Calculated properties

crystal & space group & case & method & remark & ²⁹Si principal hyperfine coupling constant (smallest in magnitude) [MHz] & ²⁹Si A-tensor principal component of second-largest magnitude [MHz] & largest-magnitude principal component of A(²⁹Si) [MHz] \\
\hline
diamond cubic Si & Fd-3m & hydrogen-platinum pair (H$_{\mathrm{i}}$–Pt$_{\mathrm{Si}}$), charge 0, spin 1/2, about Cs symmetry, nucleus: Si with 4 Si at 2.35 to 2.36 Å, 3.95 Å from the atom with the most spin, mean of 2 alike & HSE06 & the isotropic part lacks core polarization & -12.8 & -12.9 & -21.9 \\